formula; symmetry; case; theory; remark; result
gadolinium-doped ZrO2 in the polar Pca2_1 phase, Gd on 6.25% of cation sites with compensating V_O on 1.56% of O sites; -; coherently strained (111) film, +2% biaxial, disorder represented by one Zr30Gd2O63 quasirandom cell, single ferroelectric domain, 1-axis long, 3-axis parallel to the fluorite-referenced polarization; DFT (LDA); "not checked against measurements; functionals disagree widely"; piezoelectric constant e33 -0.23 C/m²
HfZrO4; Pc; C on O's site next to C on O's site, polar orthorhombic phase, Hf and Zr in alternate (001) planes, charge +2, on the O site with 2 Hf at 2.04 to 2.13 Å and 1 Zr at 2.17 Å and the O site with 2 Hf at 2.04 to 2.14 Å and 1 Zr at 2.17 Å, atom: C with 1 C at 1.25 Å, 2 Hf at 2.31 to 2.39 Å and 1 Zr at 2.60 Å, part of the defect; PBEsol ΔSCF on r2SCAN geometries; such values missed their lab check; core-level C 1s binding-energy shift (relative to C on O's site at charge -2) 4.26 eV
the reaction CH2CHCH* → CHCHCH* + H* on Co(0001); -; -; harmonic transition-state theory on RPBE//rev-vdW-DF2; -; "log10 of the forward rate constant in s⁻¹ (200 °C) 8.9; log10 of the forward rate constant in s⁻¹ (300 °C) 9.7; log10 of the forward rate constant in s⁻¹ (400 °C) 10.3; log10 of the backward rate constant in s⁻¹ (300 °C, per site at unit coverages) 8.8"
SiCl3I on Si-terminated tetragonal WSi2(112); -; -; optB88-vdW//rev-vdW-DF2; the same calculation in rev-vdW-DF2 missed its lab check; "adsorption energy (negative if bound) -0.63 eV; formation energy (against HCl(g), SiH4(g), HI(g) and H2(g)) -3.72 eV"
the gas-phase dissociative ionization e⁻ + ZnEt(OtBu) → ZnEt + OtBu⁺ (rearranged) + 2 e⁻; -; -; ωB97M-V//ωB97X-D3(BJ); not checked against measurements; thermochemical threshold energy at 0 K 9.61 eV
1L-NbOCl2 in the NbOI2-type phase; -; biaxial strain of -4%, optimized from a polar starting geometry; DFT (PBEsol); "not checked against measurements; it has no polar well"; "valence band maximum relative to the vacuum above -5.884 eV; conduction band minimum relative to the vacuum above -5.290 eV"
hydroxylated wurtzite ZnO(0001), with 5.6 bridging OH per nm²; -; reaction O-H* + SiMe3(NMe2) → O-SiMe3* + HNMe2 (SiMe3(NMe2) = (dimethylamino)trimethylsilane), 1.08 nm² cell; r2SCAN+rVV10; the polar slab has an unscreened field; length of the new Si-O bond in the product 1.61 Å
vapor-phase conversion of RhCl(CO)2 and SiH3 into Rh(CO)2 and SiH3Cl by an abstraction mechanism; -; -; transition-state theory with Eckart tunneling on PBE0-D3(BJ)//ωB97X-D3(BJ); "not checked against measurements; in ωB97M-V at 300 °C it's limited by collisions, so only an upper bound; overstated, as the saddle lies below the reactants"; "log10 of the rate constant in cm³ molecule⁻¹ s⁻¹ (100 °C, high-pressure limit) -9.4; log10 of the rate constant in cm³ molecule⁻¹ s⁻¹ (200 °C, high-pressure limit) -9.3; log10 of the rate constant in cm³ molecule⁻¹ s⁻¹ (300 °C, high-pressure limit) -9.3; log10 of the rate constant in cm³ molecule⁻¹ s⁻¹ (400 °C, high-pressure limit) -9.2"
near-interface N-Si2 dangling bond in the Si3N4/Si(001) system; -; 0.4 Å into the Si from interface 1, total charge 0, reaction: N• + H2 → N-H + H; HISS; "one path at one site in one model; the released atom ends up bonded, not free; the reactants have a lower arrangement; not checked against measurements"; energy of the initial state relative to the neutral dangling bond alone and H2 in the gas 0.72 eV
cassiterite (tin(IV) oxide); -; Ni interstitial; r2SCAN with HSE06 band edges; "a lower state may be missing; an unsure finite-size correction; such peaks were too low in GaN"; emission peak if radiative (electron capture at charge +3) 1.11 eV
clean NiAl(110) slab; -; Cl atom (bonded to Al and Ni of the surface) of reacted WCl6 (split into Cl4W (on Al and Ni) and 2 × Cl (on Al and Ni)), areal coverage of 1.08 per square nanometer; r2SCAN on r2SCAN+rVV10 geometries; other products may be lower; "Bader charge of Cl (ground state) -0.70 e; Bader charge of Cl (with the core hole, counting its charge) -0.10 e; adsorbate's gain of Bader electrons with the core hole (which overstates the charge transfer) 0.54"
OH-terminated amorphous HfO2 (6.7 OH nm⁻²); -; pyridine adsorbed, surface cell area 1.19 nm²; r2SCAN+rVV10; one patch of a glass that a learned potential made; "change in the cell's dipole moment on adsorption (positive if its positive end points outward) 0.26 e Å; zero-point correction to the adsorption energy 0.06 eV; harmonic entropy of adsorption (250 °C, 1 bar) -169 J/(mol K)"
Ir(111), with a quarter layer of O in fcc hollows (2×2); -; "Cl atom (in Cl4Ta; bonded to Ta, and to Ir of the surface; Cl-Ta 2.79 Å, Cl-surface Ir 2.37 Å) of reacted TaCl5 (split into Cl4Ta (on Ir and O) and Cl (on Ir)), coverage 0.98 per nm²"; r2SCAN on r2SCAN+rVV10 geometries; other products may be lower; "Bader charge of Cl (ground state) -0.45 e; Bader charge of Cl (with the core hole, counting its charge) 0.02 e; adsorbate's gain of Bader electrons with the core hole (which overstates the charge transfer) 0.68"
monoclinic (P21/c) ZrO2 with Mn on 6.25% of the cation sites and compensating vacancies on 3.12% of the O sites; -; stress-free, one quasi-random Zr30Mn2O62 cell; DFT (r2SCAN); not checked against measurements; energy relative to the polar Pca21 phase -49.7 meV per formula unit
a shorted capacitor of tetragonal (P4mm) BaTiO3 (001) between SrO-ended SrRuO3(001) electrodes; -; 21 cation planes thick, ending in TiO2, cubic perovskite SrRuO3 strained to fit the film, abrupt single-domain model, planes counted from the interface that the polarization points away from; r2SCAN+rVV10; not checked against measurements; "out-of-plane polar cation-anion offset in cation plane 13 0.10 Å; out-of-plane polar cation-anion offset in cation plane 14 0.08 Å; out-of-plane polar cation-anion offset in cation plane 15 0.10 Å; out-of-plane polar cation-anion offset in cation plane 16 0.08 Å; out-of-plane polar cation-anion offset in cation plane 17 0.10 Å; out-of-plane polar cation-anion offset in cation plane 18 0.08 Å"
the first transition state in the aqueous oxidation of the In-P bond of In(OH)2(H2O)-PH2 (a cluster model of InP) by H2O2 with H3O⁺; -; "3 further explicit waters, etchant at 1 mol/L, its parts already together, multistep oxidation; at this point: P-O forms, O-O breaks and 2 H transfers"; B3LYP-D4/C-PCM; -; "In-P distance (bond to the leaving group) 2.504 Å; magnitude of the imaginary frequency 553 cm-1"
uncovered (110) face of tungsten; -; N atom (bonded to H and 2 C, and to W of the surface) of intact adsorbed pyrrole, areal coverage of 0.88 per square nanometer; r2SCAN ΔSCF on r2SCAN+rVV10 geometries; its lab check passed, but had no case like this; core-level N 1s binding energy (from the Fermi level, calibrated to one measured line) 399.84 eV
C; Fd-3m; N migration by the vacancy mechanism, path: the lowest for long-range travel, on C's site, paired with a vacancy of C, charge 0; hybrid DFT (HSE06); the same calculation in r2SCAN missed its lab check; "migration volume (positive if pressure raises the barrier) -2.2 Å³; slope of the migration barrier with tensile biaxial strain in the (001) plane (minimum over orientations) 93 meV/%; slope of the migration barrier with tensile biaxial strain in the (001) plane (maximum over orientations) 129 meV/%; slope of the migration barrier with tensile strain under uniaxial stress along [110] (minimum over orientations) -121 meV/%; slope of the migration barrier with tensile strain under uniaxial stress along [110] (maximum over orientations) 249 meV/%"
the gas-phase reaction Y(triaz)3 → Y(triaz)2 + triaz; -; triaz: 1,3-diisopropyltriazenido; a collision-limit estimate on ωB97M-V//PBE0-D3(BJ); "not checked against measurements; the functionals disagree widely"; "log10 of an upper bound on the high-pressure rate constant in s⁻¹ (200 °C) -32.5; log10 of an upper bound on the high-pressure rate constant in s⁻¹ (300 °C) -22.6; log10 of an upper bound on the high-pressure rate constant in s⁻¹ (400 °C) -15.7"
Ag substituting for Se in free-standing monolayer 2H-MoSe2; -; -; r2SCAN+rVV10 + spin-orbit coupling; such values missed their lab check; "transition level above valence band (+1/0) 0.38 eV; transition level below conduction band (+1/0) 1.08 eV; transition level relative to the vacuum level (+1/0) -5.10 eV; transition level above valence band (0/-1) 1.22 eV; transition level below conduction band (0/-1) 0.24 eV; transition level relative to the vacuum level (0/-1) -4.26 eV"
amorphous Ga-Zn-O with Ga:Zn = 5:1; -; "O atom (bonded to 3 Ga; to 2 Ga without the defect; 3.06 Å from the defect) at an O vacancy holding one H (charge -1; as H on metal; the missing O was bonded to 3 Ga; nearest metals Ga at 1.5 Å, Ga at 1.7 Å, Ga at 2.1 Å, Ga at 3.2 Å and Ga at 3.4 Å)"; HSE06 on r2SCAN geometries; "such values missed their lab check; a learned potential made the glass; metals trap two of the electrons, and in HSE06 such forms are almost never as stable as charge +1"; quadrupole coupling C_Q of ¹⁷O 5.90 MHz
ligand dissociation step Al(CH3CH(CH3)O)Cl_ads → AlCl_ads + CH3CH(CH3)O_ads on the Al-terminated Al3Ti(110) slab; -; -; RPBE//rev-vdW-DF2; the saddle has no imaginary mode on a rigid slab; activation barrier from the adsorbed reactant 0.73 eV
SiO2-capped Si0.75Ge0.25(110) pseudomorphically strained to silicon; -; "Si atom (bonded to 1 O at 1.88 Å and 3 Si at 2.33 to 2.37 Å; 2.5 Å from the defect's centre; 0.7 Å into the Si0.75Ge0.25 from the interface) at interstitial H (charge +1; 1.3 Å into the amorphous SiO2 from the interface) in a stack"; HSE06 ΔSCF; "atoms' shifts narrowly missed their lab check; one small model of the interface; the frozen core made Si's shifts 12% too large in test molecules"; core-level Si 2p binding-energy shift (relative to the mean line inside the Si0.75Ge0.25 without the defect) 1.61 eV
polar orthorhombic (Pca21) HfO2 with uncompensated vacancies on 3.12% of the O sites; -; stress-free, Hf32O62 cell, lowest unconstrained path found for polarization reversal in 32 formula units; HSE06 on r2SCAN+rVV10 geometries; "not checked against measurements; may be too low; a path that begins at a vacancy wasn't tried"; switching barrier 70.6 meV per formula unit
gaseous ammonia (NH3); -; N atom (bonded to 3 H), single molecule in vacuum; r2SCAN+rVV10; -; bond length N-H 1.01 Å
clean p(2×2)-reconstructed Si0.5Ge0.5(100) surface with asymmetric dimers; -; methylsilane adsorbed, 1.22 nm² supercell, gas pressure 10 Pa; transition-state theory on optB88-vdW//r2SCAN+rVV10; "not checked against measurements; one random arrangement of the alloy"; log10 of the equilibrium fractional coverage by the intact molecule, ignoring reactions (250 °C) -6.6
Si + S system (two neutral atoms in free space); -; lowest-energy electronic solution found, head-on encounter, energy as ECM; scalar-relativistic Hartree-Fock; not checked against measurements; "distance of closest approach (at 1000 eV) 0.417 Å; distance of closest approach (at 3000 eV) 0.251 Å"
Al(N(CH3)2) adsorbed on Mo(321); -; -; rev-vdW-DF2; -; "shortest bond from adsorbate Al to surface Mo 2.62 Å; shortest bond from adsorbate N to surface Mo 2.29 Å; Al-N bond length within the adsorbate 1.93 Å; longest C-N bond length within the adsorbate 1.48 Å"
single Cu adatom at an Al-substituted B-type step of Cu(111), with every second edge atom replaced by Al; -; -; transition-state theory on RPBE with r2SCAN+rVV10's prefactor; "the same calculation in r2SCAN+rVV10 missed its lab check on barriers; the added element's arrangement is assumed; the prefactor is assumed, and may be tenfold off"; "rate per path of descending the step by exchange (25 °C) 7.5e+09 s⁻¹; rate per path of descending the step by exchange (100 °C) 2.3e+10 s⁻¹; rate per path of descending the step by exchange (250 °C) 8.4e+10 s⁻¹"
the gas-phase dissociative ionization e⁻ + AlMe2(O2CH) → AlMe(O2CH) + CH3⁺ + 2 e⁻; -; -; B2GP-PLYP-D3(BJ)//ωB97X-D3(BJ); not checked against measurements; thermochemical threshold energy at 0 K 13.41 eV
the gas-phase ion-pair formation e⁻ + PtS2 → PtS⁺ + S⁻ + e⁻; -; -; ωB97M-V//ωB97X-D3(BJ); "not checked against measurements; unsure, as CCSD(T) disagrees; spin-contaminated"; thermochemical threshold energy at 0 K 10.16 eV
the aqueous cleavage of the Si-Si bond of Si(SiH3)(OH)2-SiH3 (a cluster model of silicon) by NH2O⁻; -; 3 further explicit waters, etchant at 1 mol/L, associative path; PBE0-D3(BJ)/SMD//B3LYP-D4; this method missed its lab check; "Gibbs energy of the reactant complex relative to the separated reactants (25 °C) -29.5 kJ/mol; Gibbs energy of the first transition state relative to the separated reactants (Si-O forms, 25 °C) 9.9 kJ/mol; Gibbs energy of the first intermediate relative to the separated reactants (adduct, 25 °C) -0.3 kJ/mol; Gibbs energy of the second transition state relative to the separated reactants (Si-Si breaks, 25 °C) 4.4 kJ/mol; Gibbs energy of the second intermediate relative to the separated reactants (with the bond broken and a new group on the center, 25 °C) -13.5 kJ/mol; Gibbs energy of the third transition state relative to the separated reactants (H transfer, 25 °C) -11.5 kJ/mol"